When Pt₄S₇Te (R3m, no. 160) is calculated with LDA, the volume is 21 A^3/atom.
We ran r2SCAN on SnGeSTe (R3m, no. 160) (biaxial ε∥ = +2.4%, (0001) plane) and found that its calculated energy band gap is 0.6 eV.
We ran optB86b-vdW on zinc-blende CdSe (uniaxial strain ε = -1.5% along [110]) and found that its total energy per atom referenced to zero strain is 0.816 meV per atom and its σ_uniaxial (tensile > 0) is -0.596 GPa.
We ran HSE06 on NbGa (Cmcm, no. 63) and found that its density of electronic states g(E) within roughly 0.2 eV on either side of the Fermi level is 0.193 states/eV per atom and its mean Fermi velocity ⟨vF⟩ is 4.916 10⁵ m/s.
When BiSb₃P₄O₄ (P1, no. 1) is calculated with vdW-DF-cx (remark: doubtful: it includes the strain energy of another functional's geometry), the E_f is -0.8 eV/atom.
When Sc₄Y₃N₇ (Immm, no. 71) is calculated with r2SCAN (remark: without LO-TO splitting), the maximum zone-center phonon frequency (no LO-TO splitting) is 643 cm⁻¹.
When Fr2Mn2BrCl5 (Amm2) (+2.4% uniaxial strain along [100]) is calculated with HSE06 (remark: not the ground state), the magnetization M is 1.0 μB per atom.
When ScAlF₆ (Fm3̄m, no. 225) is calculated with r2SCAN (remark: doubtful), the electron effective mass is 6.72 m_0.
We ran r2SCAN on Zr₂C (Fd3̄m, no. 227) (lattice parameters set to Ti₂C values) and found that its average nearest-neighbour interatomic distance is 2.169 Å and its ⟨dNN⟩ (Zr site, 3-fold coordination) is 2.169 Å.
We ran PBEsol+DMFT on VW3 (Immm) and found that its calculated energy band gap is 0.0 eV.
When Ga₅PAs₃Sb (Imm2, no. 44) is calculated with PET-OMAD-S (machine-learned potential), the bulk modulus B0 is 63 GPa.
When Cd₄ZnSe₂Te₃ (R3m, no. 160) is calculated with PET-MAD-S 1.6+D3(BJ) (machine-learned potential), the volume is 31 A^3/atom.